{"formula": "Y2Sc4AlIn3N10", "sg": "C2", "xc": "LDA", "remark": "doubtful: it includes the strain energy of another functional's geometry", "energy of mixing ΔE_mix (reference states: YSc2In2N5 and YSc2Al2N5, both in space group C2/m) [meV per atom]": 12.69}